Calculated properties

Formula, Case, Functional, Remark, Result
"free-standing Hf0.5Zr0.5O2 slab (parent phase: tetragonal P42/nmc, orientation: (112), cation layers: 8)", "indexed using lattice parameters 3.6, 3.6 and 5.2 Å, alternating planes of hafnium and zirconium, uptake of 3 HCl per 37 Å² cell on each face", PBEsol on r²SCAN+rVV10 geometries, not checked against measurements; it may have no barrier to the lower form; only metastable, "surface energy (mean of both faces, relative to the crystal and free HCl at 0 K) -0.3 J/m²; energy relative to the bulk monoclinic (P21/c) phase and free HCl at 0 K 22.8 meV per cation"
a free-standing (111) film of 2 cation layers cut from polar orthorhombic (Pca21) HfO2, "polar axis c, with 1 × (OH⁻ added on the positive face and H⁺ added on the negative face) per 45 Å² cell", LDA on r²SCAN+rVV10 geometries, not checked against measurements, "surface energy (mean of both faces, relative to the crystal and free H2O at 0 K) 1.2 J/m²; energy relative to the bulk monoclinic (P21/c) phase and free H2O at 0 K 871.2 meV per cation; energy of the crystal that it was cut from relative to the bulk monoclinic (P21/c) phase 48.6 meV per cation; energy change from the bare film (per pair of charges put on the faces, taking up H2O, negative if favorable) -1.973 eV"
Pbcn ZrO2 (110) slab in vacuum (2 cation layers), "5.0 x 5.6 x 5.2 Å reference cell for hkl, uncovered surfaces, symmetry kept fixed", PBEsol on r²SCAN+rVV10 geometries, not checked against measurements; the Pbcn crystal isn't quite a minimum; keeps its phase only while its symmetry is held, surface energy (mean of both faces) 1.3 J/m²; energy relative to the bulk monoclinic (P21/c) phase 949.6 meV per cation; magnitude of the difference between its faces' vacuum levels 0.00 eV